r²SCAN on HSE06 geometries gives a Ti_Si-Cl_C pair in 4H-SiC (4H polytype, charge 0, spin 1/2, on the quasi-cubic site of C and the quasi-cubic site of Si, about Cs symmetry, nucleus: Ti with 4 C at 1.96 to 2.39 Å, 1 Cl at 2.41 Å and 1 Si at 2.64 Å, part of the defect and with the most spin) (remark: transition-metal guests' couplings missed their lab check; the ground state is unsure; the orbital term is left out, and may be large; in a test radical the isotropic part was over 25% off the all-electron value) a ⁴⁷Ti anisotropic hyperfine coupling b (A∥ = a + 2b) of 10.4 MHz.
PBEsol on HSE06 geometries predicts that an Y_Al-Ti_Al pair in AlN (charge 0, spin 1/2, about Cs symmetry, nucleus: Ti with 4 N at 1.96 to 2.05 Å, part of the defect and with the most spin) (remark: transition-metal guests' couplings missed their lab check; the orbital term is left out, and may be large) has a ⁴⁷Ti anisotropic hyperfine coupling b (A∥ = a + 2b) of 11.0 MHz.
DD-PBE0 on HSE06 geometries gives Sn on Hf's site next to Ti on Hf's site in monoclinic HfO2 (P21/c) (charge +1, spin 1/2, about C1 symmetry, nucleus: Ti with 7 O at 1.89 to 2.24 Å, part of the defect, 2.06 Å from the atom with the most spin) (remark: transition-metal guests' couplings missed their lab check; the orbital term is left out, and may be large) a ⁴⁷Ti anisotropic hyperfine coupling b (A∥ = a + 2b) of -0.27 MHz.
PBEsol on HSE06 geometries predicts that a F_O-F_O pair in rutile TiO₂ (P4₂/mnm) (charge +1, spin 1/2, about C1 symmetry, nucleus: Ti with 6 O at 1.86 to 2.03 Å, 2.87 Å from the atom with the most spin) (remark: hardly checked against measurements for such a metal; this charge is never the stable one; the orbital term is left out, and may be large) has a ⁴⁷Ti anisotropic hyperfine coupling b (A∥ = a + 2b) of -1.63 MHz.
r²SCAN on HSE06 geometries gives Ti_Mg in MgO (charge 0, spin 1, about C2h symmetry, nucleus: Ti with 6 O at 2.14 to 2.19 Å, part of the defect and with the most spin) (remark: transition-metal guests' couplings missed their lab check; the orbital term is left out, and may be large; in a test radical the isotropic part was over 25% off the all-electron value) a ⁴⁷Ti anisotropic hyperfine coupling b (A∥ = a + 2b) of -6.78 MHz.
DD-PBE0 on HSE06 geometries predicts that a Hᵢ-Ti_Hf pair in ordered Hf₀.₅Zr₀.₅O₂ (Pc) (polar orthorhombic phase, Hf and Zr in alternate (001) planes, charge -2, spin 1/2, about C1 symmetry, nucleus: Ti with 7 O at 2.05 to 2.51 Å, part of the defect and with the most spin) (remark: transition-metal guests' couplings missed their lab check; the orbital term is left out, and may be large) has a ⁴⁷Ti anisotropic hyperfine coupling b (A∥ = a + 2b) of 17.2 MHz.